| Crystal | Symmetry | Theory | Volume [Å³ per atom] |
|---|---|---|---|
| Ga2Al2TeSe5 | Cm | HSE06+D3(BJ) | 22.8 |